DFT results

cubic Re3Al in No. 223 | PBEsol | V/N: 14.4 Å^3/atom